Computed values

- Rb4Ag2BiAs in Amm2: r2SCAN+rVV10 shifted to the HSE06 gap refractive index in the long-wavelength limit 2.64, ion-clamped dielectric constant 6.99, index of refraction at 589 nm 3.52, long-wavelength birefringence 0.428, Δn at 589 nm 0.826, absorption threshold for vertical transitions at α = 1 μm⁻¹ 2.09 eV